First-principles data

When a Cu_Au center (site 1 of 3) in Y₄PtAu₃ (Pmm2) (1 in 12) is calculated with r²SCAN+SOC, the electronic DOS in a window of about ±0.4 eV centered on the Fermi energy is 0.616 states/eV per atom.
When a N_S center (next to 3 Ta) in Ta₂Sn₃S₂Se₈ (P3m1) (1 in 6) is calculated with rVV10, the electronic DOS in a window of about ±0.4 eV centered on the Fermi energy is 0.352 states/eV per atom.